Calculated properties

According to BEEF-vdW, open-framework silicon (Si24) in Cmcm (+1.6% strain along [010], no Poisson relaxation) (remark: without LO-TO splitting) has a top optical phonon of 508 cm-1. In experiments on unstrained Si (Fd-3m), the highest zone-centre phonon is 523 cm⁻¹ (298 K, Raman scattering).
According to HSE, Sr6S5Se in C2/m (+2.25% biaxial strain in the (001) plane) has a computed smallest direct gap of 3.776 eV, an energy relative to the unstrained cell of 7.956 meV/atom and a mean in-plane stress, positive in tension of 1.969 GPa.
According to PET-OMAD-S (machine-learned potential), tetragonal SrCa₂Al in P4mm has a shear modulus (Hill average) of 12.02 GPa, a Young's modulus (Hill average) of 30.32 GPa, an elastic constant C11 of 36.01 GPa, an elastic constant C12 of 12.18 GPa, an elastic constant C13 of 18.00 GPa and an elastic constant C33 of 23.54 GPa.
At the r²SCAN level, Cs6Te2SeS in P3 (on the lattice of Fr6Te2SeS) (remark: without LO-TO splitting) shows a top optical phonon of 364 cm-1.
At the GGA-PBEsol level, hexagonal HfSe in P6₃/mmc shows a lowest optical phonon at the zone centre (negative if imaginary) of 116.4 cm⁻¹.
At the MACE-MPA-0 (machine-learned potential) level, trigonal Sc₂HfRu₂ in P3̄m1 (remark: without LO-TO splitting) shows a top optical phonon of 213 cm-1.
According to optB86b-vdW, tetragonal In₄GeS₃ in I4/mmm has a computed band gap of 0.00 eV.
At the GGA-PBEsol level, orthorhombic RuAl₅ in Pmmm shows a bulk modulus of 123 GPa.
According to GGA-PBEsol, rhombohedral RbBaSrO₆I in R3 (at the lattice parameters of CsBaSrO₆I) has a mean distance to the nearest neighbour of 2.121 Å and a mean distance from the Rb site to its 9 nearest neighbours of 3.046 Å.
According to HISS, tetragonal Sn₄PbGeSi₂ in I4̄ has a volume of 29.3 Å³/atom.
According to HSE, tetragonal Mg₂Sc₂Ni in I4/mmm (remark: without LO-TO splitting) has a top optical phonon of 282 cm-1.
According to PET-OMAD-S (machine-learned potential), Mg2Si in Fm-3m (+1.5% biaxial strain in the (110) plane) has an energy relative to the unstrained cell of 3.478 meV/atom and a mean in-plane stress, positive in tension of 1.741 GPa.
At the MS2 level, orthorhombic BiSbF₆ in Amm2 shows a volume of 13.9 Å³/atom.
At the HSE06+D3(BJ) level, trigonal Zr₂Sn₂PtS₁₀ in P3̄m1 (1.5 GPa) shows a lowest optical phonon at the zone centre (negative if imaginary) of 22.83 cm⁻¹.
According to LDA, rhombohedral AgRhSe₂ in R3̄m has a lowest optical phonon at the zone centre (negative if imaginary) of 60.46 cm⁻¹.
At the BEEF-vdW level, antiperovskite Mn₃PtN (remark: not the ground state) shows a density of states within about 0.2 eV of the Fermi level of 0.845 states/eV per atom, a spin polarisation near the Fermi level of 9.70 % and a largest spin moment on one atom of 3.264 μB.
At the OFR2 level, hexagonal Nb₂W₃C₂N₃ in P6̄m2 shows a volume of 10.6 Å³/atom.
At the r2SCAN+rVV10 level, monoclinic Au₂AgAl in C2/m (at the lattice parameters of Au₂AgZn) shows a density of states within about 0.2 eV of the Fermi level of 0.236 states/eV per atom and a mean Fermi velocity of 10.39 10⁵ m/s.
According to HSE, monoclinic In₂GaAlP₄ in Cm has a highest zone-centre vibration of the computed cell of 426.9 cm⁻¹.
According to r²SCAN, orthorhombic Pt₃S in Cmcm (remark: without LO-TO splitting) has a top optical phonon of 376 cm-1.
At the GGA-PBEsol level, tetragonal Sn₈PbGe in P4/m (remark: doubtful) shows a density of states within about 0.4 eV of the Fermi level of 0.445 states/eV per atom.
According to GGA-PBEsol, tetragonal MgRu₂Al₃ in P4/mmm has a lowest optical phonon at the zone centre (negative if imaginary) of 115.1 cm⁻¹, a resistivity from phonons at 300 K (in the basal plane) of 7.113 μΩ cm, a resistivity from phonons at 300 K (along c) of 13.55 μΩ cm, an electron-phonon coupling constant λ of 0.156 and an electrons' mean free path at 300 K of 22.97 nm.
According to BLYP, hexagonal sodium hexafluorohafnate in P6̄2m has a mean electron mass of 0.60 m_e.
At the BEEF-vdW level, NbW2Mo3 in Amm2 shows a volume of 16.3 Å³/atom.